When a neutral Nb monovacancy in Nb2CAs MAX phase (simulation box of 32 atoms) is calculated with AM05, the density of states within about 0.4 eV of the Fermi energy is 0.297 states/eV per atom. When Br on the Te site (site 1 of 2) in a sheet of WTe2 (4.17% Br-doped) is calculated with DFT (PBEsol), the density of states within about 0.4 eV of the Fermi energy is 0.221 states/eV per atom. When O on the N site in orthorhombic GaAlNAs in No. 26 (12.5% O-doped) is calculated with revTPSS, the density of states within about 0.4 eV of the Fermi energy is 0.090 states/eV per atom. When LiCuTi4S8 in F-43m is calculated with AM05 (remark: doubtful), the density of states within about 0.4 eV of the Fermi energy is 0.469 states/eV per atom. We ran SCAN on a neutral Pb interstitial in cubic KPb2 in No. 227 (simulation box of 24 atoms) and found that its density of states within about 0.4 eV of the Fermi energy is 0.407 states/eV per atom. We ran PW91 on orthorhombic ordered TiGa0.5Al0.5 in No. 47 and found that its density of states within about 0.4 eV of the Fermi energy is 0.810 states/eV per atom. We ran vdW-DF2 on monoclinic ordered Si2.5Ge0.5C2 in No. 8 and found that its density of states within about 0.4 eV of the Fermi energy is 0.092 states/eV per atom. We ran r2SCAN+D3(BJ)-ATM on a neutral O monovacancy (next to 2 Ir) in tetragonal Ba2IrO4 in No. 139 (simulation box of 35 atoms) and found that its density of states within about 0.4 eV of the Fermi energy is 0.480 states/eV per atom.